Calculations on Ag2Cl8NaSb in P-1 with HSE06 yield a theoretical energy band gap of 1.49 eV.
With HSE06, we obtain for TiVMn2As4 in P2/m a theoretical energy band gap of 0.00 eV.
With HSE06, we obtain for CsH3 in Cmcm a theoretical energy band gap of 3.90 eV.
With HSE06, we obtain for C3H7NO4 in Pna21 a theoretical energy band gap of 4.92 eV.
Calculations on YTe (yttrium monotelluride) in P63/mmc with HSE06 yield a theoretical energy band gap of 0.00 eV. As measured, YTe (Fm-3m) has a band gap of 0 eV (a metal, no gap).
Calculations on GaUI4 in C2/m with HSE06 yield a theoretical energy band gap of 1.72 eV.
With HSE06, we obtain for niocalite (Ca7FNbO17Si4) a theoretical energy band gap of 5.59 eV.
With HSE06, we obtain for AcC2N4Na in I422 a theoretical energy band gap of 4.66 eV.
With HSE06, we obtain for Y2ZnSi2 in P4/mbm a theoretical energy band gap of 0.00 eV.
With HSE06, we obtain for Dy6IrO12 in R-3 (remark: 4f levels left out) a theoretical energy band gap of 2.10 eV.
Calculations on MgBeB14 in Imma with r2SCAN yield a theoretical energy band gap of 1.19 eV.
With r2SCAN, we obtain for HfNi15Si4 in P4/mmm a theoretical energy band gap of 0.00 eV.